Relaxed structures from a DFT study of Cu on Zn's site next to Ga on Zn's site in ZnO (P63mc)

They can include metastable forms, forms that only their symmetry keeps from distorting, and reference structures, such as a clean host or a free molecule. Many lattices were held, and may come from another functional. Learned potentials proposed many of the starting structures, and made any amorphous part.

A supercell with the defect (1 Cu, 1 Ga, 70 O and 68 Zn atoms), relaxed in r2SCAN:
140
Lattice="0 11.2078 -5.2115 8.0885 -8.4059 -5.2115 -8.0885 -8.4059 -5.2115" pbc="T T T"
O 0.007 -9.338 -13.645
O 0.002 -3.718 -13.643
Zn 0.021 -7.457 -13.037
Zn -1.611 -4.666 -13.038
Zn 1.632 -4.621 -13.017
Zn -3.25 -1.868 -13.031
Zn 0.004 -1.858 -13.024
Zn 3.25 -1.861 -13.031
O -1.616 -4.661 -11.053
O 3.247 -1.857 -11.052
O 1.606 0.937 -11.054
O 0.001 -13.083 -11.035
O -1.616 -10.275 -11.031
O 1.625 -10.283 -11.044
O -3.233 -7.469 -11.044
O 0.003 -7.475 -11.044
O 3.264 -7.475 -11.048
O 1.624 -4.639 -11.03
O -3.247 -1.858 -11.05
O -0.008 -1.832 -11.041
O 4.846 0.942 -11.047
O -4.724 0.951 -11.036
O -1.683 0.997 -11.015
Zn 1.63 -6.528 -10.461
Zn 0.026 -14.982 -10.42
Zn 1.63 -12.161 -10.426
Zn -1.61 -12.149 -10.411
Zn 0.009 -9.343 -10.42
Zn -1.611 -6.531 -10.429
Zn -3.242 -3.73 -10.439
Zn -0.004 -3.716 -10.434
Zn 3.254 -3.723 -10.425
Zn -4.877 -0.911 -10.419
Zn -1.638 -0.938 -10.425
Zn 1.634 -0.93 -10.42
Zn 4.87 -0.923 -10.418
Ga -3.254 1.866 -10.437
Zn 0.022 1.891 -10.425
Zn 3.235 1.874 -10.428
Zn 6.487 1.876 -10.426
Cu -6.804 1.745 -10.184
O -3.212 1.879 -8.556
O 1.624 -6.535 -8.47
O -3.242 -3.741 -8.459
O 0.001 -3.727 -8.452
O -1.626 -0.922 -8.453
O 0.003 1.879 -8.457
O 3.237 1.872 -8.451
O -4.826 4.684 -8.454
O -1.612 4.673 -8.46
O 1.619 4.68 -8.459
O -1.621 -12.135 -8.422
O 1.627 -12.143 -8.444
O -3.239 -9.343 -8.434
O 0 -9.343 -8.431
O 3.238 -9.334 -8.444
O -4.854 -6.552 -8.442
O -1.622 -6.538 -8.44
O 4.86 -6.525 -8.431
O -6.467 -3.74 -8.444
O 3.255 -3.729 -8.448
O 6.484 -3.733 -8.432
O -4.844 -0.932 -8.441
O 1.625 -0.927 -8.445
O 4.864 -0.93 -8.439
O 6.473 1.869 -8.44
O 4.854 4.674 -8.448
O -6.411 1.913 -8.296
Zn -4.884 -10.253 -7.792
Zn -1.619 -10.273 -7.837
Zn 1.63 -10.277 -7.823
Zn 4.861 -10.266 -7.812
Zn -3.239 -7.475 -7.849
Zn 0.011 -7.462 -7.838
Zn 3.238 -7.464 -7.822
Zn -4.855 -4.686 -7.818
Zn -1.619 -4.659 -7.839
Zn 1.631 -4.665 -7.848
Zn 4.868 -4.658 -7.796
Zn -6.465 -1.872 -7.813
Zn -3.238 -1.884 -7.821
Zn 0.002 -1.857 -7.837
Zn 3.245 -1.864 -7.817
Zn 6.481 -1.861 -7.799
Zn -4.836 0.924 -7.81
Zn -1.593 0.935 -7.821
Zn 1.625 0.942 -7.821
Zn 4.856 0.941 -7.814
Zn 0.008 3.75 -7.822
Zn 3.234 3.742 -7.83
Zn -3.224 3.761 -7.816
Zn -1.603 6.547 -7.805
Zn 1.608 6.55 -7.82
O -0.106 9.267 -5.956
O -0.002 -7.464 -5.854
O -1.628 -4.679 -5.86
O 1.621 -4.662 -5.866
O -0.008 -1.859 -5.86
O 1.616 0.944 -5.852
O -1.622 0.955 -5.863
O -3.226 3.728 -5.854
O -3.222 -7.563 -5.814
O -6.469 -7.482 -5.836
O 3.228 -7.467 -5.844
O 6.465 -7.462 -5.843
O -4.831 -4.689 -5.839
O 4.849 -4.66 -5.821
O -3.235 -1.873 -5.849
O 3.237 -1.863 -5.843
O 0.003 3.74 -5.848
O 3.233 3.735 -5.849
O -1.618 6.52 -5.833
O 1.623 6.539 -5.843
Zn -4.897 -6.564 -5.219
Zn -1.602 -6.522 -5.218
Zn 1.62 -6.52 -5.224
Zn 4.853 -6.537 -5.22
Zn -3.233 -3.735 -5.204
Zn -0.002 -3.734 -5.247
Zn 3.227 -3.727 -5.202
Zn -4.848 -0.938 -5.209
Zn -1.625 -0.918 -5.237
Zn 1.616 -0.926 -5.233
Zn 4.85 -0.933 -5.208
Zn -3.23 1.875 -5.185
Zn 0.005 1.876 -5.21
Zn 3.233 1.871 -5.21
Zn -1.61 4.664 -5.194
Zn 1.62 4.673 -5.212
Zn 0.005 7.473 -5.203
O -0.001 -3.75 -3.277
O -1.632 -0.92 -3.269
O 1.62 -0.935 -3.267
O -3.221 -3.729 -3.231
O 3.228 -3.718 -3.224
O 0.008 1.863 -3.242
Zn -0.003 -1.865 -2.669
Zn -1.606 0.931 -2.607
Zn 1.611 0.905 -2.564
Zn 0.009 3.721 -2.589
